First-principles data

- chalcopyrite copper gallium ditelluride (No. 122): r2SCAN+rVV10 crystal density 5.99 g cm⁻³, decomposition energy (negative if stable) -33 meV per atom, atomisation energy per atom 3.36 eV per atom; vs experimental value: density = 5.99 g/cm³ (chalcopyrite), cohesive energy = 3.239 eV per atom (heat of atomization)